{"formula": "bare α-Al2O3 (0001) substrate", "case": "C atom (bonded to 3 H and N; one of 3 alike) of intact adsorbed NMe3, θ = 0.73 nm⁻²", "xc": "PBEsol ΔSCF on r2SCAN+rVV10 geometries", "remark": "not checked against measurements", "core-level C 1s binding-energy shift (relative to C bonded to 3 H and N in gaseous NMe3) [eV]": 0.10}
{"formula": "hydroxylated α-cristobalite SiO2(101) (single silanols, 4.9 OH/nm²)", "case": "C atom (in C12H15Hf; bonded to 3 H and C; one of 2 alike) of the adsorbed product of the step O-Hf(MeCp)2(OMe)* → O-HfH(MeCp)2* + H2C=O (earlier: Hf(MeCp)2Me(OMe) binds at O-H and loses Me as CH4), θ = 0.61 nm⁻²", "xc": "r2SCAN ΔSCF on r2SCAN+rVV10 geometries", "remark": "not checked against measurements; the product may have lower forms", "core-level C 1s binding-energy shift (relative to C bonded to 3 H and C in gaseous Hf(MeCp)2Me(OMe)) [eV]": 0.17, "initial-state part of the C 1s shift (relative to C bonded to 3 H and C in gaseous Hf(MeCp)2Me(OMe)) [eV]": 0.65, "final-state (screening) part of the C 1s shift (relative to C bonded to 3 H and C in gaseous Hf(MeCp)2Me(OMe)) [eV]": -0.48}
{"formula": "bare amorphous InGaZnO4", "case": "C atom (bonded to 2 C and N) of intact adsorbed aniline, coverage 0.86 per nm²", "xc": "HSE06 ΔSCF on r2SCAN+rVV10 geometries", "remark": "not checked against measurements; one small patch, and a learned potential made the glass", "ΔBE(C 1s) vs. C bonded to N and 2 C in C6H5NH2(g) [eV]": 0.83}
{"formula": "clean Ru(0001) surface", "case": "C atom (in C2H5; bonded to 2 H and C, and to 3 Ru of the surface) of the adsorbed product of the step ZnEt2 → ZnEt* + Et*, θ = 0.99 nm⁻²", "xc": "PBEsol ΔSCF on r2SCAN+rVV10 geometries", "remark": "not checked against measurements; the product may have lower forms", "C 1s XPS chemical shift from C bound to 3 H and one C in gas-phase Zn(C2H5)2, with the work function of the surface before adsorption added [eV]": -0.71}
{"formula": "bare C54-TiSi2(001)", "case": "C atom (in C2H6NSn; bonded to 3 H and N) of reacted Sn(NMe2)4 (split into C2H6NSn (on Si and Ti), 2 × C2H6N (on Ti) and C2H6N (on Si)), coverage 0.64 per nm²", "xc": "RPBE ΔSCF on r2SCAN+rVV10 geometries", "remark": "not checked against measurements; the thin slab distorts; the surface is metastable, as it has a lower form; other products may be lower; the hole is probably overscreened in this small cell; a charge-transfer final state, so the main line may lie higher", "C 1s core-level shift (CLS) from C bonded to 3 H and one N in the isolated Sn(NMe2)4 molecule, aligned to the vacuum level by adding the adsorbate-free slab's work function [eV]": -1.24}
{"formula": "β-Si3N4", "case": "(C_N + Si_N) complex, charge 0, on the N site with 3 Si at 1.73 Å, atom: C with 4 Si at 1.86 to 1.93 Å, part of the defect", "xc": "HSE06 ΔSCF on r2SCAN geometries", "remark": "such values missed their lab check", "C 1s BE shift referenced to the carbon-on-silicon defect with charge 0 [eV]": -6.74}
{"formula": "p(2×2)-O/Ir(111) (0.25 ML, fcc hollow)", "case": "C atom (bonded to 2 H, C and Al; one of 3 alike) of intact adsorbed AlEt3, θ = 0.98 nm⁻²", "xc": "PBEsol ΔSCF on r2SCAN+rVV10 geometries", "remark": "not checked against measurements; at best metastable, as a reacted form is lower", "core-level C 1s binding-energy shift (relative to C bonded to 2 H, C and Al in gaseous AlEt3, after adding the adsorbate-free surface's work function) [eV]": -1.03}
{"formula": "bare TiN (100) substrate", "case": "C atom (bonded to H and 2 O) of intact adsorbed HCOOH, θ = 0.86 nm⁻²", "xc": "r2SCAN ΔSCF on r2SCAN+rVV10 geometries", "remark": "not checked against measurements; at best metastable, as a reacted form is lower", "C 1s core-electron binding energy shift (ΔCEBE) relative to C attached to H and 2 O in an isolated HCOOH molecule, after adding the adsorbate-free slab's work function [eV]": -5.48, "initial-state part of the C 1s shift (relative to C bonded to H and 2 O in gaseous HCOOH, after adding the adsorbate-free surface's work function) [eV]": -0.09, "final-state (screening) part of the C 1s shift (relative to C bonded to H and 2 O in gaseous HCOOH, after adding the adsorbate-free surface's work function) [eV]": -5.39}
{"formula": "clean Si(100)-p(2×2) with buckled dimers", "case": "C atom (bonded to 2 H and 2 C) of intact adsorbed EtCOOH, θ = 0.85 nm⁻²", "xc": "HSE06 ΔSCF on r2SCAN+rVV10 geometries", "remark": "not checked against measurements", "core-level C 1s binding-energy shift (relative to C bonded to 2 H and 2 C in gaseous EtCOOH) [eV]": -2.01}
{"formula": "OH-terminated m-HfO2(-111) (terminal OH: 2.3 nm⁻², bridging OH: 2.3 nm⁻²)", "case": "C atom (bonded to N and 2 C; C-N 1.36 Å, C-C 1.40 to 1.41 Å) of intact adsorbed benzotriazole, θ = 0.76 nm⁻²", "xc": "PBEsol ΔSCF on r2SCAN+rVV10 geometries", "remark": "not checked against measurements", "core-level C 1s binding-energy shift (relative to C bonded to N and 2 C in gaseous benzotriazole, 1.38, 1.40 and 1.41 Å from its heavy neighbours) [eV]": -0.26}
{"formula": "half-monolayer (2×1) phase of O in triply coordinated sites on Mo(110)", "case": "C atom (bonded to 3 H and Si; one of 3 alike) of intact adsorbed SiMe3Cl, θ = 0.89 nm⁻²", "xc": "PBEsol ΔSCF on r2SCAN+rVV10 geometries", "remark": "not checked against measurements; at best metastable, as a reacted form is lower; the hole is probably overscreened in this small cell", "vacuum-referenced C 1s binding-energy shift (work function of the adsorbate-free surface added) vs. C bonded to 3 H and Si in gas-phase trimethylsilyl chloride [eV]": -0.68}
{"formula": "clean wurtzite ZnO(10-10)", "case": "C atom (in C2H6N; bonded to 3 H and N; one of 4 alike) of the adsorbed product of the step Hf(NMe2)3* → Hf(NMe2)2* + NMe2* (earlier: Hf(NMe2)4 dissociates at its bond to NMe2), θ = 0.75 nm⁻²", "xc": "PBEsol ΔSCF on r2SCAN+rVV10 geometries", "remark": "not checked against measurements; the product may have lower forms", "C 1s XPS peak shift in binding energy, with C bonded to 3 H and one N in vapor-phase Hf(NMe2)4 set to zero [eV]": -0.41}
{"formula": "bare NiAl (110) substrate", "case": "C atom (bonded to 3 H and N; one of 6 alike) of intact adsorbed SiH(NMe2)3, θ = 1.08 nm⁻²", "xc": "RPBE ΔSCF on r2SCAN+rVV10 geometries", "remark": "not checked against measurements; at best metastable, as a reacted form is lower; the hole is probably overscreened in this small cell", "C 1s core-electron binding energy shift (ΔCEBE) from C attached to 3 H and one N in gaseous (Me2N)3SiH, with the substrate's pre-adsorption work function φ added [eV]": -0.21}
{"formula": "bare monoclinic ZrO2(-111)", "case": "C atom (in C2H6N; bonded to 3 H and N; one of 2 alike) of the adsorbed product of the step Hf(NMe2)4 → Hf(NMe2)3* + NMe2*, coverage 0.75 per nm²", "xc": "PBEsol ΔSCF on r2SCAN+rVV10 geometries", "remark": "not checked against measurements; the product may have lower forms", "C 1s XPS peak shift in binding energy, with C bonded to 3 H and one N in vapor-phase Hf(NMe2)4 set to zero [eV]": -1.14}
{"formula": "bare AlN (10-10) substrate", "case": "C atom (bonded to H and 2 O, and to N of the surface) of intact adsorbed HCOOH, θ = 1.08 nm⁻²", "xc": "HSE06 ΔSCF on r2SCAN+rVV10 geometries", "remark": "not checked against measurements; at best metastable, as a reacted form is lower", "C 1s XPS chemical shift with respect to C bound to H and 2 O in gas-phase HCOOH [eV]": -3.24}
{"formula": "CoSi2(111) (bare, Si-Co-Si termination)", "case": "C atom (bonded to H and 2 C, and to Co of the surface; one of 2 alike) of intact adsorbed CpH, θ = 0.91 nm⁻²", "xc": "r2SCAN ΔSCF on r2SCAN+rVV10 geometries", "remark": "not checked against measurements", "core-level C 1s binding-energy shift (relative to C bonded to H and 2 C in gaseous CpH, 1.35 and 1.46 Å from its heavy neighbours, after adding the adsorbate-free surface's work function) [eV]": -1.04, "initial-state part of the C 1s shift (relative to C bonded to H and 2 C in gaseous CpH, 1.35 and 1.46 Å from its heavy neighbours, after adding the adsorbate-free surface's work function) [eV]": 2.16, "final-state (screening) part of the C 1s shift (relative to C bonded to H and 2 C in gaseous CpH, 1.35 and 1.46 Å from its heavy neighbours, after adding the adsorbate-free surface's work function) [eV]": -3.20}